First-principles data

[HSE06@PBE] indium aluminum nitride In₂AlN₃ in Cmc2₁, (100) face, 15.3 Å film: theoretical smallest direct gap = 1.929 eV